Mg$_2$Pt$_9$Ru in P4/mmm, tetragonal | r2SCAN meta-GGA | bulk modulus 229 GPa
Nb6ZnBi2 in P-62m, on the lattice of Zr6ZnBi2 | PET-MAD-S 1.6 (machine-learned potential) | bulk modulus 55 GPa
RbMnBiCl$_6$ in P312, trigonal | DFT (PBEsol) | bulk modulus 15 GPa
Ti$_2$BiAs in R$\bar{3}$m, rhombohedral | r2SCAN meta-GGA | bulk modulus 99 GPa